Computed values

A tantalum atom occupying an indium lattice site in wurtzite indium nitride (P63mc) (net charge +2 e) was studied in DFT (r2SCAN), where its distance from Ta to N (the 4 nearest N) equals 1.97 Å and its stretching force constant between Ta and N (the 4 nearest N) equals 15.7 eV/Å².